DFT results

Q: What does r²SCAN-L give for hexagonal CaCdPH (#186) (+2% (0001) biaxial strain) (remark: doubtful)?
A: The mean electron effective mass is 0.52 m_e.